Simulation summary

Ag16SiGe in C2/m | AM05 (remark: doubtful: it includes the strain energy of another functional's geometry) | mixing energy relative to Ag8Ge and Ag8Si in the I4/mmm structure 0.451 meV per atom